Simulation summary

Formula  Symmetry  Functional  Remark  Result
Al9Si2O16(BO3)  Cm, no. 8  DFT (r2SCAN)  -  high-frequency dielectric constant 2.68; ionic contribution to the dielectric constant 4.01; refraction index 1.64; double refraction 0.025; R (below E_g) 0.058; electronic polarisability 28.0 Å³ per formula unit
Cu2MgTiS4  I-42m, no. 121  DFT (r2SCAN)  -  high-frequency dielectric constant 8.83; ionic contribution to the dielectric constant 2.82; refraction index 2.97; double refraction 0.358; R (below E_g) 0.246; electronic polarisability 27.0 Å³ per formula unit
MgFeCrO4  Imma  hybrid DFT (HSE06)  -  high-frequency dielectric constant 4.16; refraction index 2.04; double refraction 0.016; R (below E_g) 0.117; electronic polarisability 9.09 Å³ per formula unit
Sr3HoRhO6  R-3c, no. 167  hybrid DFT (HSE06)  -  high-frequency dielectric constant 4.11; refraction index 2.03; double refraction 0.162; R (below E_g) 0.115; electronic polarisability 18.9 Å³ per formula unit
Cu2ZnSiSe3S  Cm, no. 8  hybrid DFT (HSE06)  -  high-frequency dielectric constant 6.88; refraction index 2.62; double refraction 0.084; R (below E_g) 0.201; electronic polarisability 25.6 Å³ per formula unit
SrMgH4  Cmc21  DFT (r2SCAN)  -  high-frequency dielectric constant 3.80; ionic contribution to the dielectric constant 8.44; refraction index 1.95; double refraction 0.020; R (below E_g) 0.104; electronic polarisability 8.57 Å³ per formula unit
Na2Be2Si3O9  Pnma  hybrid DFT (HSE06)  -  high-frequency dielectric constant 2.33; refraction index 1.52; double refraction 0.011; R (below E_g) 0.043; electronic polarisability 13.8 Å³ per formula unit
Ti3TeS8  R-3m  r²SCAN and r²SCAN+rVV10  has imaginary modes  high-frequency dielectric constant 14.6; refraction index 3.82; double refraction 2.038; R (below E_g) 0.342; electronic polarisability 49.9 Å³ per formula unit; highest longitudinal-optic (LO) polar mode frequency 374 cm⁻¹
double perovskite Ba2ErRuO6  -  r²SCAN and HSE06  -  high-frequency dielectric constant 5.03; ionic contribution to the dielectric constant 19.7; refraction index 2.24; double refraction 0.000; R (below E_g) 0.147; electronic polarisability 19.6 Å³ per formula unit
CdC5ONH5Cl2  C2/c, no. 15  r²SCAN and r²SCAN+rVV10  -  high-frequency dielectric constant 2.98; ionic contribution to the dielectric constant 2.90; refraction index 1.73; double refraction 0.226; R (below E_g) 0.071; electronic polarisability 17.8 Å³ per formula unit
K2Mn(SeO4)2·2H2O  P-1, no. 2  r²SCAN+U and HSE06  -  high-frequency dielectric constant 2.48; ionic contribution to the dielectric constant 3.80; refraction index 1.57; double refraction 0.087; R (below E_g) 0.050; electronic polarisability 19.2 Å³ per formula unit
SmBS3  Pna21, no. 33  DFT (r2SCAN)  -  high-frequency dielectric constant 6.22; ionic contribution to the dielectric constant 7.49; refraction index 2.49; double refraction 0.097; R (below E_g) 0.183; electronic polarisability 15.1 Å³ per formula unit
Al4TiO8  C2/m, no. 12  hybrid DFT (HSE06)  -  high-frequency dielectric constant 3.34; refraction index 1.83; double refraction 0.143; R (below E_g) 0.086; electronic polarisability 13.8 Å³ per formula unit
BaAg2CuV2O8  P-1, no. 2  hybrid DFT (HSE06)  -  high-frequency dielectric constant 4.23; refraction index 2.06; double refraction 0.050; R (below E_g) 0.120; electronic polarisability 23.7 Å³ per formula unit
Li5NbO5  C2/m  DFT (r2SCAN)  -  high-frequency dielectric constant 3.60; refraction index 1.90; double refraction 0.101; R (below E_g) 0.096; electronic polarisability 11.8 Å³ per formula unit; highest longitudinal-optic (LO) polar mode frequency 822 cm⁻¹
Li6BeZrF12  I41/amd, no. 141  hybrid DFT (HSE06)  -  high-frequency dielectric constant 2.04; refraction index 1.43; double refraction 0.005; R (below E_g) 0.031; electronic polarisability 12.1 Å³ per formula unit